Computed values

B2GP-PLYP-D3(BJ)//ωB97X-D3(BJ) gives the gas-phase dissociation HfEt(NMe2)3 → Hf(NMe2)3 + C2H5 (remark: not checked against measurements) a BDE(0 K) of 3.22 eV.
scalar-relativistic ωB97M-V gives an isolated system of one neutral antimony atom and one neutral mercury atom (lowest-energy electronic solution found, vs. two non-interacting atoms) (remark: not checked against measurements) a potential energy of interaction with the atoms 2.6 Å apart of 0.277 eV, a potential energy of interaction with the atoms 2.8 Å apart of 0.040 eV and a potential energy of interaction with the atoms 3 Å apart of -0.044 eV.
ωB97M-V//ωB97X-D3(BJ) predicts that the gas-phase dissociation MoMe(CO)2⁻ → Mo(CO)2 + CH3⁻ (remark: not checked against measurements; a ground state's spin is unsure) has an energy of dissociation at 0 K of 4.05 eV.
B3LYP-D4/C-PCM with 12 explicit outer waters gives the neutral complex [VCl(OH)2(H2O)3] in water (octahedral, S = 1) a ⟨d(V–Cl)⟩ of 2.485 angstrom, an average V–O(hydroxide) bond length of 1.903 angstrom, a d_avg(V–OH₂) of 2.124 angstrom, a number of hydrogen bonds donated to outer-sphere water molecules of 7 and a total number of HBs accepted from the outer solvating waters of 6.
transition-state theory on optB88-vdW//r2SCAN+rVV10 gives the reaction MoCl5 → MoCl4* + Cl* at a full inhibitor layer of aniline (bound by aniline → C6H6N* + H*; 4.5 per nm²), less one molecule per cell, on bare C54-TiSi2(001) (1.57 nm² cell, gas at 10 Pa) (remark: not checked against measurements; from a constrained structure, not a true saddle; the inhibitors move aside, over an unknown barrier; the slab has a lower form; with estimated vibrations) a log k (base 10, k in s⁻¹) for the surface reaction from the adsorbed state at 400 °C of 12.4 and a log10 of forward reaction events per site per second at 400 °C, disregarding the reverse reaction of 4.1.
rev-vdW-DF2 predicts that Al(C2H5)3 surface species on an Al3Ta(110) slab with aluminum termination (remark: this method missed its lab check on binding energies; some starts fell apart, so it may be short-lived) has a harmonic-oscillator adsorption free energy at 10 Pa, 200 °C of 0.06 eV, a harmonic-oscillator adsorption free energy at 10 Pa, 300 °C of 0.36 eV and a harmonic-oscillator adsorption free energy at 10 Pa, 400 °C of 0.66 eV.
a collision-limit estimate on PBE0-D3(BJ) gives the gas-phase reaction Hf(SiH3)Cl3 → Hf(SiH3)Cl2 + Cl (remark: not checked against measurements) a log10 k∞ (s⁻¹), upper bound, 200 °C of -39.5, a log10 k∞ (s⁻¹), upper bound, 300 °C of -29.5 and a log10 k∞ (s⁻¹), upper bound, 400 °C of -22.5.
ωB97X-D3(BJ) predicts that gaseous TiCp(NH2)2 (name: diamido(cyclopentadienyl)titanium) has a Hirshfeld charge q(Ti) of 0.40 e, a charge on the Cp moiety from Hirshfeld population analysis of -0.03 e, a Hirshfeld fragment charge of each amide (NH2) ligand of -0.19 e, a Hirshfeld Nα − Nβ for the Ti atom of 0.94, a sum of Hirshfeld atomic spin populations over the Cp ligand of 0.06 and a Hirshfeld spin population on each NH2 ligand of 0.00.
r2SCAN + harmonic transition-state theory predicts that oxygen vacancy near the a-HfO2/a-InGa3Zn2O8 interface (6.3 Å into the amorphous InGa3Zn2O8 from interface 1, total charge +1, reaction: H in the O vacancy → the vacancy + H on a nearby anion) (remark: one path at one site in one model; only H's modes are counted; no tunnelling; not checked against measurements) has a forward H/D kinetic isotope effect at 125 °C of 1.9 and a forward H/D kinetic isotope effect at 400 °C of 1.6.
r2SCAN+rVV10 gives Sc_Al–V_N complex at the 180° (11-20) domain wall in wurtzite AlN (armchair inversion domain boundary, charge state +1, defect pair at (0.333, 0.667, 0) and (-0.333, 0.333, 0) in the nonpolar parent cell, wall area 107 Å² per pair) a distance from Sc to its nearest bonded neighbor at the lowest-energy domain-wall site of 1.99 angstrom, a Bader charge of Sc at its most stable site at the domain wall of 1.80 e, a shortest Sc bond length in the preferred domain of 2.01 angstrom and a QB(Sc), lower-energy domain of 1.79 e.
ωB97M-V//r2SCAN+rVV10 predicts that the reaction Mo(PhEt)2 → Mo(PhEt)* + PhEt (Mo(PhEt)2 = bis(ethylbenzene)molybdenum) at a full inhibitor layer of butanal (bound by butanal → C4H8O*; 0.9 per nm²) on non-crystalline Si3N4 with 4.3 surface NH2 and 4.3 surface NH per square nanometer (surface cell area 1.16 nm²) (remark: not checked against measurements; crowded by its periodic images; from a constrained structure, not a true saddle; its edge-sharing tetrahedra may be unusually reactive; one patch of a glass that a learned potential made; the slab has a lower form) has an activation barrier from the adsorbed state of 1.70 eV.
r2SCAN ΔSCF on r2SCAN+rVV10 geometries gives a surface Mo atom (bonded to O and 10 Mo, and to O and C of the adsorbate; 1.1 Å below the adsorbate-free surface's top heavy atom) beside reacted tricarbonyl(2,3-dimethylbutadiene)ruthenium (split into C8H10O2Ru (on Mo and O) and CO (on Mo)) on Mo(110), with half a layer of O in threefold hollows (2×1) (coverage 0.89 per nm²) (remark: its lab check passed, but had no case like this; other products may be lower) a Mo 3d5/2 binding energy (referenced to the Fermi level, calibrated to one measured line) of 228.24 eV, a ΔEB(Mo 3d5/2) relative to the substrate line of 0.35 eV, a Mo 3d5/2 initial-state shift vs. the substrate line of 0.48 eV and a final-state contribution to the Mo 3d5/2 core-level shift relative to the substrate peak of -0.13 eV.
r2SCAN predicts that an O atom (bonded to 3 In; to 4 In without the defect; 3.20 Å from the defect) at interstitial H (charge -1; as H on metal; nearest metals In at 1.9 Å, In at 2.0 Å, In at 2.7 Å, In at 2.9 Å and In at 3.4 Å) in a-InZnO (In:Zn = 5:1) (remark: not checked against measurements; a learned potential made the glass; usually not the lowest form at this charge; includes a lasting rearrangement of the glass; without the cell's charged background, about 0.2 eV higher per unit of positive charge; with the core hole its sign may differ) has an initial-state O 1s core-level shift (CLS) from the mean O binding energy in the defect-free film of 0.47 eV and an initial-state O 1s core-level binding energy shift relative to the same atom in the defect-free structure of 0.08 eV.
PBE0-D3(BJ) predicts that gaseous Cu(iPrCp)2 has a shortest centre–ligand Cu–C bond length of 2.035 angstrom, a d_max(Cu-C), center to ligand of 3.056 angstrom, an intrinsic atomic orbital charge on the central Cu of 1.05 e and a Q_Bader of the central Cu of 0.67 e.
scalar-relativistic r2SCAN predicts that an isolated system of one neutral phosphorus atom and one neutral lead atom (energies in the center-of-mass system, collision at zero impact parameter, lowest state found) (remark: not checked against measurements; lacks spin-orbit coupling, which matters here) has a minimum approach distance at an energy of 1 eV of 1.846 angstrom, a minimum approach distance at an energy of 3 eV of 1.763 angstrom, a minimum approach distance at an energy of 10 eV of 1.595 angstrom, a minimum approach distance at an energy of 30 eV of 1.371 angstrom and a minimum approach distance at an energy of 100 eV of 1.087 angstrom.
r2SCAN+rVV10 gives polar o-HfO2 with 12.5% of the cations replaced by Er and 3.12% of the O sites left vacant as compensation (all stresses relaxed to zero, one SQS model Hf28Er4O62, homogeneous (not domain-wall) switching with polar and spacer layers swapped) a mean distance moved by the anions relative to the cations of 0.487 angstrom and a Z* of an anion averaged over its travel of -1.96 e.